Calculated properties

- In3AlN4 in P3m1: PBE lattice parameter a 3.463 angstrom, c lattice constant 11.33 angstrom
- CoPt2NiSi2 in R3m, #160: LDA D(E) averaged from about 0.4 eV below to about 0.4 eV above E_F 0.446 states/eV per atom
- Cu2BiSbS4 in Pmn21, #31: PET-OMAD-S (machine-learned potential) mean atomic volume 21 Å³/atom
- rhombohedral elemental bismuth(11-20) slab, 9.2 Å film: PBEsol+D3(BJ) (remark: doubtful) D(E) averaged from about 0.2 eV below to about 0.2 eV above E_F 0.257 states/eV per atom